Computed values

[GGA-PBEsol] Ba₂IrZnO₆ (barium iridium zinc oxide) (Fm3̄m) (remark: not the ground state; doubtful: the moment doesn't fit the electron count, so bands are partly filled on this k-mesh): density of states within about 0.4 eV of the Fermi energy = 0.392 states/eV per atom, DOS spin polarization near EF = 21.91 %, largest local spin magnetic moment μ_spin = 1.095 μ_B
[HSE06+D3] NaTaOCl₄ (C2/m), nanosheet, 1-layer-thick film: theoretical lowest direct band-gap energy E_dir = 4.305 eV, hole effective mass mh* harmonically averaged over directions = 2.413 m_e
[GAM] TiAu9 (C2/m): density of states within about 0.4 eV of the Fermi energy = 0.466 states/eV per atom
[GGA-PBEsol] ordered Mg₄AuCu₂Al₀.₅Ga₀.₅ (P2/m) (remark: doubtful: the k-mesh, or the interpolation on it, may be too coarse): a-axis length = 7.900 angstrom, unit cell dimension b = 4.500 angstrom, unit cell dimension c = 7.911 angstrom, β angle of the conventional unit cell = 110.4 °
[GGA-PBEsol] LiNbO3-type ZnTiO₃ (R3c), point defect Mg(Ti), Mg doping level: 25%: theoretical largest energy gap near the Fermi level = 2.756 eV, theoretical HOMO-LUMO energy gap ΔEHL = 0.000 eV; vs experiment: undoped ZnTiO3 (R-3): band gap 3.06 eV
[r²SCAN] Cu₂GeSSe₂ (Cm): density of states within about 0.4 eV of the Fermi energy = 0.215 states/eV per atom
[MS1] AgCrTe2 (R-3m), (10-10) surface, 3.4 Å film: net spin moment = 0.79 μB/atom
[optB88-vdW] In3Ga2As2Sb3 (I-4m2), (100) surface, 8.7 Å film (remark: doubtful: it includes the strain energy of another functional's geometry): surface formation energy = 0.50 J/m^2
[HSE] zinc-blende BP (F4̄3m): theoretical largest energy gap near the Fermi level = 1.975 eV, theoretical HOMO-LUMO energy gap ΔEHL = 1.975 eV; vs experiment: band gap 2.0 eV (adamantine, 300 K)
[GGA-PBEsol] intermetallic YPd₂Al₃ (P6/mmm): density of states within about 0.4 eV of the Fermi energy = 0.412 states/eV per atom
[PET-OMat-S (machine-learned potential)] intermetallic CaScZn₄ (F4̄3m), point defect Zr(Sc), 1 out of 4: substitution energy = 0.45 eV
[OFR2] Nb3CN2 (P-6m2): density of states within about 0.4 eV of the Fermi energy = 0.411 states/eV per atom
[HSE] CaIrO3 (R-3), (0001) surface, 19.4 Å film (remark: doubtful: it includes the strain energy of another functional's geometry): surface formation energy = 0.68 J/m^2
[BLYP] Sr₃GeO₅ (I4/mcm), point defect B(Ge), 1 out of 4 (remark: doubtful: it includes the strain energy of another functional's geometry): substitution energy = -0.63 eV
[r²SCAN] Mn₂TiS₄ (manganese titanium sulfide) (C2/m), (110) facet, 9.4 Å slab: density of states within about 0.2 eV of the Fermi energy = 0.430 states/eV per atom, DOS spin polarization near EF = 30.19 %, largest local spin magnetic moment μ_spin = 3.875 μ_B
[rVV10] ordered W₀.₇₅Mo₀.₂₅S₀.₂₅Se₁.₇₅ (Pm), neutral point defect V(Se) (site 6 of 7), relative to the pure elements, supercell of 24 atoms: formation energy E_f = 2.76 eV